Calculations on the (101) surface of Ga2GeO5 (P-1) with r²SCAN yield a surface energy σ of 1.10 J/m².